compound & space group & case & theory & result \\
\hline
Ti3WO8 & C2/m & (001) plane strained biaxially by +2% & DFT-LDA & density of states within about 0.4 eV of the Fermi level 0.588 states/eV per atom; largest spin moment on one atom 0.000 μB \\
Cu6SbAsSe8 & Amm2 & (001) plane strained biaxially by +0.75% & r2SCAN meta-GGA & density of states within about 0.4 eV of the Fermi level 0.341 states/eV per atom; energy relative to the unstrained cell 0.543 meV/atom; mean in-plane stress, positive in tension 0.535 GPa \\
Sn5SbAs6 & Cm & (100) plane strained biaxially by +0.5% & vdW-DF-cx & density of states within about 0.4 eV of the Fermi level 0.396 states/eV per atom \\
TaCrTe4 & P2/m & magnetic moments reversed on every other (100) plane & vdW-DF-cx & density of states within about 0.4 eV of the Fermi level 0.407 states/eV per atom; largest spin moment on one atom 2.732 μB \\
H2PbFe2As2O10 & C2/m & - & WC & density of states within about 0.4 eV of the Fermi level 0.298 states/eV per atom; spin polarisation near the Fermi level -20.70 %; largest spin moment on one atom 3.678 μB \\
Nb2MoRu9 & P4/mmm & at 6 GPa & r2SCAN meta-GGA & density of states within about 0.4 eV of the Fermi level 0.965 states/eV per atom \\
ZrC12 & Fm-3m & lattice parameters set to ZrB12 values & DFT (PBEsol) & density of states within about 0.4 eV of the Fermi level 0.489 states/eV per atom \\
W3Mo2Si10 & Fmmm & +4.5% uniaxial strain along [100] & DFT (PBEsol) & density of states within about 0.4 eV of the Fermi level 0.124 states/eV per atom; energy relative to the unstrained cell 34.77 meV/atom; uniaxial stress, positive in tension 17.86 GPa \\